[HSE12s] monoclinic Hf2TiCrC4 (space group C2/m): magnetic moment = 0.26 μB/atom